First-principles data

r2SCAN ΔSCF run on InGaZnO4 (space group P2/m, #10), Ga-site vacancy (VGa), Ga and Zn ordered in rows, charge -3, atom: Zn with 5 O at 1.96 to 2.09 Å, 3.0 Å from the defect (remark: such values missed their lab check, which had only other elements) finished: Zn 2p core-level shift relative to the perfect crystal = -1.33 eV, Zn 2p initial-state CLS vs. defect-free bulk = -1.34 eV, final-state term of the Zn 2p CLS (referenced to the defect-free bulk) = 0.01 eV